First-principles data

MACE-MPA-0 (machine-learned potential) predicts that the (100) facet of orthorhombic FeBiO3 (5.5 Å film) (remark: not the ground state) has a surface energy σ of 0.6 J/m².

HSE12 gives the (101) facet of BiSc2O2 (space group I4/mmm, no. 139) (3.5 Å film) (remark: doubtful: it includes the strain energy of another functional's geometry) a surface energy σ of 0.8 J/m².

DFT-PBEsol gives a neutral In interstitial in LaAu3In4 (space group P4/mmm) (32-atom cell) an average DOS within approximately ±0.4 eV of the Fermi level of 0.359 states/eV per atom.

DFT-PBEsol gives the Si_C defect in In2Y6C (space group Fm-3m, no. 225) (1 in 4) a substitutional energy of 1.7 eV.

r2SCAN+D3(BJ) predicts that a two-dimensional (2D) nanosheet of VHf4S8Se2 (space group Cm, no. 8) (2 layers) has a mean nearest-neighbour distance of 2.494 angstrom, a vertical distance between the top and bottom atoms of 9.083 angstrom and a mean spacing of neighbouring layers of 5.937 angstrom.

DFT-r2SCAN predicts that Ni2YbP2 (space group I4/mmm, no. 139) (remark: doubtful) has an average DOS within approximately ±0.2 eV of the Fermi level of 0.785 states/eV per atom.

r2SCAN+rVV10 gives PbO (space group Pnma, no. 62) (remark: doubtful) a me* of 0.30 mₑ.

r2SCAN+rVV10 gives a neutral C interstitial in ZrCoC (space group P-62m) (27-atom cell) an average DOS within approximately ±0.4 eV of the Fermi level of 0.319 states/eV per atom, a spin polarization near EF of 5.63 %, a net magnetic moment of the simulation cell (spin only) of 8.838 Bohr magnetons and a maximum local spin moment of 1.301 Bohr magnetons.

r2SCAN+D3(BJ) predicts that the (11-20) facet of InZr4C2S (space group P-6m2, no. 187) (8.4 Å film) has a surface energy σ of 2.5 J/m².

PET-OMat-S (machine-learned potential) gives the v_Ni (q = 0) defect (5-fold site) in Ga4CuNi3Ca2 (space group P-4m2, no. 115) (30-atom cell, from the pure elements) an E_f of 0.8 eV.

DFT-HSE06 gives the (010) facet of Sc5AsSe5 (space group C2/m, no. 12) (8.1 Å film) an average DOS within approximately ±0.2 eV of the Fermi level of 0.233 states/eV per atom.

r2SCAN+D3(BJ) gives the v_S (q = 0) defect in TiHf2S2Se4 (space group P-3m1, no. 164) (36-atom cell, from the pure elements) an E_f of 2.6 eV.